DFT results

When trigonal PbGe₈Si₃ (P3m1, trigonal) (at 1 gigapascals) is calculated with PBEsol (remark: without LO-TO splitting), the highest zone-center phonon frequency is 384 cm-1.